{"compound": "NiPbSr₃O₆", "space_group": "R3̄c, #167", "method": "r2SCAN+U and HSE06", "highest infrared-active longitudinal optical mode frequency [1/cm]": 535}